Calculated properties

Task: estimate the DFT-LDA result for rs-ZnO (16-f.u. supercell, 4 Zn replaced with Be) (one special quasirandom structure, stress-free) (remark: not checked against measurements; the rock-salt cell is probably only metastable; the rock-salt cell is far from its ideal form; functionals give different forms of the rock-salt cell).
Answer: energy relative to 0.75 wurtzite ZnO + 0.25 wurtzite BeO 415.8 meV per formula unit